{"formula": "SiO2(101) (α-cristobalite, 4.9 single silanols/nm²)", "case": "reaction Ta-O-H* + InMe3 → Ta-O-InMe2* + CH4 (next cycle's ligand exchange; following O-H* + TaCl5 → O-TaCl4* + HCl and then O-TaCl4* + H2O → O-TaCl3(OH)* + HCl and then O-TaCl3(OH)* + H2O → O-TaCl2(OH)2* + HCl and then O-TaCl2(OH)2* + H2O → O-TaCl(OH)3* + HCl and then O-TaCl(OH)3* + H2O → O-Ta(OH)4* + HCl; the grafted Ta is bonded to one O and one OH of the surface), lateral cell size 1.63 nm²", "xc": "transition-state theory on r2SCAN+rVV10", "remark": "this method missed its lab check on barriers", "log10 of the first-order rate constant in s⁻¹ for barrier crossing from the adsorbed state at 100 °C": 9.7, "log10 of the first-order rate constant in s⁻¹ for barrier crossing from the adsorbed state at 200 °C": 10.2, "log10 of the first-order rate constant in s⁻¹ for barrier crossing from the adsorbed state at 300 °C": 10.5, "log10 of the first-order rate constant in s⁻¹ for barrier crossing from the adsorbed state at 400 °C": 10.7}
{"formula": "oxidation of the Ge–H bond in the SiGe cluster model Ge(SiH3)3–H by H2SO5 in aqueous solution", "case": "3 additional explicit water molecules, 1 M preassociated etchant, single-step oxidation", "xc": "LC-ωPBE-D3(BJ)/SMD//B3LYP-D4", "remark": "this method missed its lab check; B3LYP-D4 and ωB97M-V disagree, so the saddle may be misplaced; ωB97M-V's barriers for Ge and SiGe are far above those from measured etch rates", "largest free energy barrier at 25 °C measured from the reactants or any preceding minimum [kJ/mol]": 138.5, "log10(k_Eyring/s⁻¹) per bond at 25 °C with 1 mol/L pre-associated etchant": -11.5}
{"formula": "a-Ga-Zn-O (cation ratio Ga:Zn = 1:2)", "case": "Zn atom (bonded to 4 O; 2.17 Å from the defect) at an O vacancy (charge +2; the missing O was bonded to 1 Ga and 2 Zn; nearest metals Zn at 2.0 Å, Ga at 2.0 Å, Zn at 2.2 Å, Ga at 3.2 Å and Zn at 3.2 Å)", "xc": "DFT (r2SCAN)", "remark": "such values missed their lab check; a learned potential made the glass; includes a lasting rearrangement of the glass", "electric quadrupole interaction constant C_Q(⁶⁷Zn) [MHz]": 19.3, "quadrupolar asymmetry": 0.43}
{"formula": "TiF4(ads) → TiF3(ads) + F(ads) on Al-terminated Al3Ti(110), CH3CH(CH2)CH3-precovered at 3.6 nm⁻²", "case": "lateral cell area: 1.4 nm²", "xc": "RPBE//rev-vdW-DF2", "remark": "the saddle has no imaginary mode on a rigid slab; the layer rearranges into a higher form than its reference, and a lower one may exist; the reactant is unbound in this method, so this means little", "forward barrier Ea,fwd, referenced to the adsorbed reactant [eV]": 0.98}
{"formula": "a-In–Ga–Zn–O with cation ratio In:Ga:Zn = 1:1:2", "case": "Zn atom (bonded to 4 O; 3.20 Å from the defect) at an O vacancy (charge +2; the missing O was bonded to 1 In, 1 Ga and 1 Zn; nearest metals In at 2.2 Å, Ga at 2.3 Å, Zn at 2.4 Å, Zn at 3.2 Å and Zn at 3.3 Å)", "xc": "DFT (r2SCAN)", "remark": "such values missed their lab check; a learned potential made the glass; the sign means little, as η is near 1", "electric quadrupole interaction constant C_Q(⁶⁷Zn) [MHz]": -31.5, "quadrupolar asymmetry": 1}
{"formula": "Zn replacing Si at the (131) twin boundary in C54-phase TiSi2", "case": "A = 0.73 nm² per solute, unit cell set with c > b > a", "xc": "RPBE", "remark": "not checked against measurements", "ΔE_seg for the lowest-energy segregation site, bulk TiSi2 substitutional reference (negative = attractive) [eV]": -0.46}
{"formula": "a-In-Ga-O (cation ratio In:Ga = 3:1)", "case": "O atom (bonded to 4 In; 3.96 Å from the defect) at interstitial H (charge -1; as a hydroxyl; nearest metals In at 2.5 Å, In at 2.5 Å, In at 2.6 Å, In at 2.8 Å and In at 3.2 Å)", "xc": "DFT (r2SCAN)", "remark": "not checked against measurements; a learned potential made the glass; metals trap two of the electrons, and in HSE06 such forms are almost never as stable as charge +1; includes a lasting rearrangement of the glass; without the cell's charged background, about 0.2 eV higher per unit of positive charge; with the core hole its sign may differ", "initial-state chemical shift of the O 1s binding energy from its mean in the defect-free film [eV]": 0.10, "initial-state O 1s core-level binding energy shift relative to the same atom in the defect-free structure [eV]": 0.05}
{"formula": "hydroxyl-covered β-Ga2O3(010) surface bearing 5.8 terminal and 5.8 bridging OH groups nm⁻²", "case": "reaction O-H* + Ga(tBu)3 → O-Ga(tBu)2* + isobutane (first ligand exchange), lateral cell area of 1.37 nm²", "xc": "ωB97M-V//r2SCAN+rVV10", "remark": "not checked against measurements", "pre-reaction adsorption energy, negative when bound [eV]": -1.26, "energy of reaction between isolated reactants and isolated products [eV]": -2.18, "reaction energy ΔE, separated reactants → separated products, at the most favorable site found [eV]": -2.44, "pre-desorption reaction energy, from separated reactants to adsorbed products [eV]": -2.55, "E_des (product) [eV]": 0.37}
{"formula": "a-In–Ga–Zn–O with cation ratio In:Ga:Zn = 5:1:6", "case": "O atom (bonded to 4 Zn; 3.97 Å from the defect) at an O vacancy with one H 2.7 Å away (charge -1; as H on metal; the missing O was bonded to 2 In and 2 Zn; the metals nearest to the vacant site are In at 1.7 Å, Zn at 1.9 Å, In at 2.0 Å, Zn at 2.7 Å and Ga at 3.6 Å)", "xc": "DFT (r2SCAN)", "remark": "not checked against measurements; a learned potential made the glass; it may ionize in a larger cell; metals trap two of the electrons, and in HSE06 such forms are almost never as stable as charge +1; without the cell's charged background, about 0.2 eV higher per unit of positive charge; with the core hole its sign may differ", "initial-state chemical shift of the O 1s binding energy from its mean in the defect-free film [eV]": 0.65, "initial-state O 1s core-level binding energy shift relative to the same atom in the defect-free structure [eV]": 0.00}
{"formula": "HfO2", "sg": "No. 29", "case": "C–Sc complex (C_{O}–Sc_{Hf}), most favourable atomic arrangement for each defect charge", "xc": "hybrid DFT (HSE06)", "remark": "the supercell may bias an open shell's anisotropy; not checked against measurements", "dΔE_f/dε for (001) in-plane biaxial strain (positive in tension), q = +2, εF = 0 at the VBM [meV/%]": -109, "formation energy change per unit tensile strain under [100] uniaxial stress, q = +2, EF at the valence band maximum [meV/%]": -22}
{"formula": "amorphous Al2O3 bearing 7.2 OH groups per square nanometer", "case": "N atom (bonded to 2 C and Hf; one of 3 alike) of intact adsorbed Hf(NEtMe)4, surface coverage 0.45 nm⁻²", "xc": "PBEsol ΔSCF on r2SCAN+rVV10 geometries", "remark": "not checked against measurements; one small patch, and a learned potential made the glass; the surface is metastable, as it has a lower form; at best metastable, as a reacted form is lower", "N 1s CLS (reference: N bound to 2 C and 1 Hf in gas-phase TEMAHf) [eV]": 0.14}
{"formula": "the reaction ZrCl4(g) + 6 SiHCl3(g) → ZrSi2(s) + 4 SiCl4(g) + 6 HCl(g)", "xc": "optB88-vdW//rev-vdW-DF2", "remark": "this method missed its lab check, putting depositions too far uphill", "reaction energy without zero-point or thermal corrections [eV]": 5.60, "reaction free energy ΔG(T = 200 °C, pi = 1 bar for each gas) [eV]": 4.15, "reaction free energy ΔG(T = 300 °C, pi = 1 bar for each gas) [eV]": 3.87, "reaction free energy ΔG(T = 400 °C, pi = 1 bar for each gas) [eV]": 3.58}
{"formula": "short-circuited Mo(110)/Pca2_1-HfO2(001)/Mo(110) heterostructure", "case": "8 cation planes thick, bcc Mo strained to fit the film, abrupt single-domain model, polarization counted from cubic fluorite, with 1/2 O added for each outermost cation at its top interface, at the bottom electrode", "xc": "TASK on r2SCAN+rVV10 geometries", "remark": "the same calculation in r2SCAN+rVV10 missed its lab check; includes any change in the interface's bonding", "change in electron barrier height on polarisation reversal (pointing away from the electrode minus towards it) [eV]": -0.59}
{"formula": "rutile (TiO2)", "case": "Ta at the Ti position, total spin moment of 0 μB in the +1 charge state and 1 μB in the 0 charge state", "xc": "hybrid DFT (HSE06)", "remark": "depends on the cell's size; the host also self-traps holes; such energies were too low in their lab check", "vertical luminescence energy for valence-band hole capture, initial defect charge 0 [eV]": 2.24}
{"formula": "a-In–Ga–Zn–O with cation ratio In:Ga:Zn = 2:1:3", "case": "O atom (neighbours Ga at 1.88 Å (which has 4 O), Zn at 2.07 Å (4 O), Zn at 2.10 Å (4 O), In at 2.17 Å (6 O)), pristine structure from quench run 2, 1 eV line broadening, absolute energy scale set by the measured peak of ZnO", "xc": "r2SCAN with a full core hole", "remark": "not checked against measurements; a learned potential made the glass", "O K-edge σ_abs at peak 1 of 4 [Mb]": 1.16, "peak absorption cross section at the oxygen K edge (2nd peak out of 4) [Mb]": 1.14, "σ_abs at the 3rd of 4 O K-edge peaks [Mb]": 0.85, "photoabsorption cross-section σ at O K-edge peak 4 of 4 [Mb]": 0.36}
{"formula": "otherwise hydrogen-covered Al0.5Ga0.5N(0001) surface", "case": "reaction NH2* + H* → NH3(g) (recombinative desorption) at two neighbouring top atoms (Ga-NH2 and Ga-H), 3/4 of top-layer atoms capped by H, 1.02 nm² supercell", "xc": "rev-vdW-DF2//r2SCAN+rVV10", "remark": "not checked against measurements; one random arrangement of the alloy; the surface rearranged as it relaxed", "energy cost of releasing the product molecule from the surface into the gas phase [eV]": 1.85}
{"formula": "gaseous SnFI2", "case": "name: fluorodiiodotin", "xc": "G0W0@ωB97X-D3(BJ)//ωB97X-D3(BJ)", "remark": "not checked against measurements", "vertical ionization energy from occupied level 13 (counted from the HOMO, degenerate levels as one) [eV]": 21.5, "vertical ionization energy from occupied level 14 (counted from the HOMO, degenerate levels as one) [eV]": 21.9, "vertical ionization energy from occupied level 15 (counted from the HOMO, degenerate levels as one) [eV]": 35.0}
{"formula": "Hf(NH2)F adsorbed on the Hf/N-terminated HfN(100) surface", "xc": "rev-vdW-DF2", "net Bader charge of the adsorbate [e]": -0.29, "work function shift on adsorption at 1 adsorbate per 1.03 nm² [eV]": -0.06, "ω_max of the adsorbate (harmonic) [1/cm]": 3403}
{"formula": "the gas-phase protolysis SiCl3CH3 + HCl → SiCl4 + CH4", "xc": "r2SCAN-D4//ωB97X-D3(BJ)", "heat of reaction ΔH at 298 K [kJ/mol]": -73.2}
{"formula": "P3̅m1 HfS2 with As at 1.7×10²¹ cm⁻³ on 5.56% of S sites", "case": "neutral dopants periodically arranged in the layered bulk, cell fixed to the undoped r2SCAN+rVV10 one, spin-orbit interaction omitted", "xc": "TASK on r2SCAN+rVV10 geometries", "remark": "not checked against measurements; its carriers are neither clearly free nor bound", "M_tot per dopant [μ_B]": 0.86, "spin magnetic moment at the As site [μ_B]": 0.25, "contribution of As's neighbours to the magnetic moment [μ_B]": 0.05}
{"formula": "diffusion of the pair of substitutional Ru and a vacancy on Cu sites along the (211) twin boundary in θ-CuAl2", "xc": "DFT-PBEsol", "remark": "not checked against measurements", "segregation energy referenced to the identical defect in bulk CuAl2 (negative values favor segregation) [eV]": -0.63}
{"formula": "layered hexagonal (held flat) GaN with Be on 8.33% of the cation sites and Sn on 8.33% of the cation sites", "case": "stress-free, one quasi-random Ga40Be4Sn4N48 cell", "xc": "DFT-PBEsol", "remark": "not checked against measurements", "lattice parameter a [Å]": 3.291, "lattice constant c [Å]": 4.813}
{"formula": "α-quartz GeO2", "case": "N–Y complex (N_{O}–Y_{Ge}), charge 0, spin 1, about C1 symmetry, nucleus: O with 1 Ge at 1.70 Å and 1 Y at 2.08 Å, 2.91 Å from the atom with the most spin", "xc": "hybrid DFT (HSE06)", "¹⁷O principal hyperfine coupling constant (smallest in magnitude) [MHz]": -2.16, "¹⁷O HFC principal value Aii (second largest in magnitude) [MHz]": -2.17, "¹⁷O principal hyperfine coupling constant (largest in magnitude) [MHz]": -8.11, "core spin-polarisation contribution to A_iso(¹⁷O) [MHz]": 1.48}
{"formula": "loss of one Cl atom from adsorbed RhCl(PF3)2 to the Rh(211) surface, leaving Rh(PF3)2* and Cl*, at a CH3 precoverage of 7.9 per nm²", "case": "lateral cell area: 1.78 nm²", "xc": "harmonic transition-state theory on r2SCAN+rVV10//rev-vdW-DF2", "remark": "the same calculation in rev-vdW-DF2 missed its lab check on clean surfaces' barriers; the barrier may be too high, as the path starts above the reactants' lowest state; the saddle has no imaginary mode on a rigid slab; the layer rearranges into a higher form than its reference, and a lower one may exist; the search may have missed a lower arrangement of the layer; the slab's lower magnetic state isn't used; may be too fast, as any rise to the separated fragments isn't counted", "log10(sr) at 300 °C, with sr the reactive sticking coefficient without blocking by the layer": -0.1}
{"formula": "GaN", "case": "B–Be complex (B_{Ga}–Be_{i}), charge 0, atom: Be with 2 N at 1.64 to 1.66 Å, 1 B at 2.00 Å and 1 Ga at 2.09 Å, part of the defect", "xc": "DFT (r2SCAN)", "ground-state partial charge on beryllium from Bader analysis [e]": 1.60}
{"formula": "the aqueous cleavage of the Si-O bond of SiF3-OSi(OH)3 (a cluster model of SiO2) by H3PO4", "case": "no further explicit waters, etchant at 1 mol/L, associative path", "xc": "ωB97M-V/SMD//B3LYP-D4", "remark": "this method missed its lab check", "relative electronic energy of the pre-reactive complex (separated reactants set to zero) [kJ/mol]": -48.9, "Eel(TS1, Si-O formation) − Eel(separated reactants) [kJ/mol]": -44.8, "electronic energy of intermediate 1 (adduct) referenced to the infinitely separated reactants [kJ/mol]": -50.2, "ΔE(TS2, H transfer) relative to separated reactants [kJ/mol]": -3.3, "INT2 (adduct) electronic energy relative to infinitely separated reactants [kJ/mol]": -12.3, "electronic energy ΔE of the third TS (rupture of the Si–O bond) measured from the isolated reactants [kJ/mol]": -6.0}
{"formula": "one additional N atom incorporated in an amorphous Ir45Ta55 matrix", "case": "in one cell, at the highest saddle of the easiest endless path, with nearby atoms Ta 1.93, Ir 1.97, Ta 2.16, Ta 2.22 Å away, without zero-point energy", "xc": "DFT (r2SCAN)", "remark": "not checked against measurements; for H in metallic glasses such barriers are mostly above the measured ones; a learned potential made the glass", "per-atom permeation barrier relative to gaseous N2 [eV]": 0.48, "diffusion activation energy ED [eV]": 3.20}
{"formula": "Ru atom dissolved interstitially in amorphous Ti37Al27C36", "case": "largest interstitial voids as initial sites, relaxed, arithmetic mean over sites", "xc": "DFT (r2SCAN)", "remark": "this method missed its lab check; a learned potential made the glass; the glass settled further at some sites; single hops understate the barrier to diffusion", "transition-state solution energy for the easiest hop, relative to bulk ruthenium [eV]": 0.04}
{"formula": "Cu2O", "sg": "Pn-3m", "case": "interstitial Ni, in the lowest form on its migration path", "xc": "DFT (r2SCAN)", "remark": "a rival form or path lies close; the supercell may bias an open shell's anisotropy; a doubtful electronic state; not checked against measurements", "lowest principal elastic dipole moment at charge +1 and EF = Ev (positive sign: defect expands the lattice) [eV]": 6.7, "P2 (principal elastic dipole components ordered P1 ≤ P2 ≤ P3, positive = expansive), q = +1, EF = E_VBM [eV]": 6.9, "maximum principal elastic dipole, charge +1, EF − E_VBM = 0 (positive for expansion) [eV]": 7.3}
{"formula": "C_2O≡Si• center near the SiO2/3C-SiC(001) interface", "case": "0.8 Å into the 3C-SiC from interface 1, total charge 0, reaction: Si• + HF → Si-F + H", "xc": "HISS", "remark": "one path at one site in one model; not checked against measurements", "energy of the separated products relative to the separated reactants [eV]": 0.32}
{"formula": "a single Co adatom at a close-packed step of V(110)", "xc": "RPBE", "remark": "the same calculation in r2SCAN+rVV10 missed its lab check on metal adatoms; the adatom is metastable, as it's lower once it enters or rearranges the surface; the program warned about an electronic state; functionals disagree on its spin", "adsorption energy of the adatom attached to the step from the lower terrace, free-atom reference (negative = bound) [eV]": -4.631}
{"formula": "a-Ga-Zn-O (cation ratio Ga:Zn = 1:5)", "case": "Zn atom (bonded to 3 O and 1 H; to 4 O without the defect; 1.79 Å from the defect) at an O vacancy holding one H (charge +1; as H on metal; the missing O was bonded to 1 Ga and 2 Zn; nearest metals Ga at 1.8 Å, Zn at 1.9 Å, Zn at 2.4 Å, Zn at 3.3 Å and Zn at 3.6 Å)", "xc": "DFT (r2SCAN)", "remark": "such values missed their lab check; a learned potential made the glass; the sign means little, as η is near 1", "electric quadrupole interaction constant C_Q(⁶⁷Zn) [MHz]": -18.7, "quadrupolar asymmetry": 1}